At the r²SCAN+rVV10 level, a single Ti adatom on Si(111), with one F on each top Si atom (remark: an idealized termination) shows a nearest-neighbour distance to F at the saddle point for the most facile hop of 2.06 Å, an adatom height at the transition state of the easiest hop, relative to the clean surface's outermost atom of 0.44 Å and an unsigned Hirshfeld spin moment of the adatom in the transition state for the easiest hop of 2.40 μ_B. At the r²SCAN ΔSCF level, an O atom (neighbours Ga at 1.87 Å (which has 4 O), Ga at 1.94 Å (4 O), Ga at 2.07 Å (5 O), In at 2.43 Å (6 O); 3.42 Å from the defect) at an O vacancy holding one H (charge +1; as H on metal; the missing O was bonded to 1 In, 1 Ga and 2 Zn; nearest metals Zn at 1.9 Å, Zn at 1.9 Å, In at 2.2 Å, Ga at 2.5 Å and Ga at 3.6 Å) in amorphous In-Ga-Zn oxide (In:Ga:Zn = 1:4:1) (remark: not checked against measurements; a learned potential made the glass; without the cell's charged background, about 0.2 eV higher per unit of positive charge) shows an O 1s chemical shift in binding energy, referenced to the average of all O sites in the defect-free film of 0.87 eV. At the HSE06 level, an O vacancy with added NH near the interface of HfO2/SiO2 on Si(001) (model 2) (0.0 Å beneath the top (001) surface of Si in contact with SiO$_{2}$, interface 1) (remark: one site in one model; shallow levels aren't counted) shows a thermodynamically stable charge state across the entire band gap of Si of 0.00 e. According to r²SCAN+rVV10, the reaction Ga-O + NH3 → Ga-NH2 + H-O of one molecule with one Ga-O bond in a-InGaZnO$_{4}$ (for cleavage of one 1.85 Å bond chosen for its low final-state energy, with attack on Ga bound to 5 O and the leaving O bridging 1 Ga and 2 In at 97° and 150° to the cleaved bond) (remark: barely checked against measurements; a learned potential made the glass; other bonds change too; probably about 0.2 eV too low, to judge by coupled cluster on molecules; the search is unsure in glasses with a metal; includes the molecule's move from another atom, where it may react more easily; the attacked bond doesn't fully break) has an energy barrier relative to the most stable pre-reaction complex at the bond of 1.50 eV. According to r²SCAN+rVV10, a Cl atom (in Cl3Si; bonded to Si; one of 2 alike) of the adsorbed product of the step SiCl3* → SiCl2* + Cl* (earlier: Si2Cl6 dissociates at its bond to SiCl3; SiCl3 = trichlorosilyl) on clean (10$\bar{1}$0) surface of wurtzite ZnO (0.75 nm⁻² coverage) (remark: the product may have lower forms) has a r(Cl-Si) of 2.05 Å and a Δz above the uppermost heavy atom of the adsorbate-free surface of 3.4 Å. At the non-spin-polarized r²SCAN+rVV10//rev-vdW-DF2 level, the reaction AlBrI* → AlBr* + I* on D023-ZrAl3(110) (remark: the same calculation in rev-vdW-DF2 missed its lab check; these minima needn't be the lowest) shows a forward E$_{b}$ with the local minimum just ahead of the TS on the path as initial state of 0.153 eV and an intrinsic reverse barrier from the local minimum adjoining the transition state on the product side of 0.142 eV. According to HSE06 on r²SCAN geometries, a Ga atom (neighbours O at 1.84, 1.90 and 1.90 Å; H at 1.59 Å; nearest metal Ga at 2.95 Å; 1.59 Å from the defect) at an O vacancy holding one H (charge +1; as H on metal; the missing O was bonded to 1 Ga and 3 Zn; nearest metals Ga at 1.9 Å, Zn at 2.1 Å, Zn at 2.7 Å, Ga at 2.8 Å and Zn at 3.1 Å) in amorphous Ga-Zn-O with Ga:Zn = 1:1 (remark: such values missed their lab check; a learned potential made the glass) has a quadrupole interaction constant C_Q of the ⁷¹Ga nucleus of 16.4 MHz and a quadrupole asymmetry parameter η of 0.57. At the ωB97M-V//r²SCAN+rVV10 level, the reaction O-H* + Co(iPr-amd)2 → O-Co(iPr-amd)* + HiPr-amd (first ligand exchange; iPr-amd = N,N'-diisopropylacetamidinato) on hydroxyl-covered α-Al$_{2}$O$_{3}$(0001) surface bearing 15.3 bridging OH groups nm⁻² (in-plane supercell area 1.37 nm²) (remark: not checked against measurements; a bond of the adsorbed molecule has already changed) shows a reactant adsorption energy (negative if bound) of -1.47 eV. According to r²SCAN, 4H-SiC (space group P6₃mc) with 1.56% of the C atoms replaced by Cd (7.6×10²⁰ cm⁻³) (periodic supercell, dopant charge state q = 0, h site next to 4 Si, undoped r2SCAN cell parameters, site point group 3m, SOC not included) (remark: not checked against measurements) has a calculated majority-spin in-gap impurity band centroid above the valence band edge of 1.60 eV, a calculated E$_{bottom}$(in-gap impurity band, majority spin) − E$_{V}$ of 1.36 eV, a calculated top of the spin-up (majority) in-gap impurity band, referenced to the valence band top of 1.87 eV, a filling fraction of the dopant-induced majority-spin band in the gap of 100 %, a Cd site-projected character of the majority-spin impurity band (IB) within the bandgap of 29 % and a contribution from the neighbours of Cd to the impurity band in the band gap (majority spin) of 28 %. According to HSE06, Bi on La's site in hexagonal La2O3 (P-3m1) (net spin 1 μB at charge -1 and 0 μB at charge -2) (remark: one charge is never the lowest (negative U); the same atoms are lower as another defect; such energies were too low in their lab check) has a vertical emission energy for radiative capture of an electron by the defect in charge state -1 of 0.35 eV and a vertical photoionisation energy for electron release from charge state -2 of 2.68 eV. According to r²SCAN+rVV10, octafluorocyclobutane adsorbed on hydroxylated β-Ga2O3(010), with 5.8 terminal OH and 5.8 bridging OH per nm² (intact molecule, surface coverage 0.73 nm^-2) has a minimum non-bonding separation of adsorbate F from surface Ga of 2.66 Å and a largest change in carbon-fluorine bond length on adsorption of 0.011 Å. According to HSE06 on r²SCAN geometries, a Zn atom (bonded to 4 O at 1.91 to 2.01 Å) in amorphous In-Ga-Zn-O (In:Ga:Zn = 1:1:2) (quenched structure 8, no defects) (remark: such values missed their lab check; a learned potential made the glass) has a ⁶⁷Zn quadrupole coupling constant (C_Q) of 43.3 MHz.